DFT results

| Crystal | Case | Theory | Remark | Infrared intensity (per cell, field normal to the surface) [km/mol] |
|---|---|---|---|---|
| α-cristobalite SiO2(101) with 4.9 single silanols per nm² | band of the symmetric C-H stretch of CH2 bonded to C and Ru (2 modes per cell) at the reacting site after the step O-H* + Ru(EtCp)(dmpd) → O-Ru(dmpd)* + EtCpH (dmpd = 2,4-dimethylpentadienyl), 1.6 nm² cell | rev-vdW-DF2 | not checked against measurements; the product may have lower forms | 0.6 |